PBE0-D3(BJ) on r2SCAN+rVV10 geometries gives one Ar atom in amorphous SiO2 of low density (at one cell's bottleneck, in a ring of 8 Si and 8 O atoms, centred 2.36 Å from the nearest atom of the undisturbed glass, closest contact Ar to O 2.73 Å) (remark: not checked against measurements; the glass is a bond-switching model) an activation energy of permeability (peak of the lowest-barrier path across the glass, gas-phase reference) of 0.74 eV and a bottleneck energy of the easiest diffusion path through the glass, relative to the most stable site of 0.95 eV.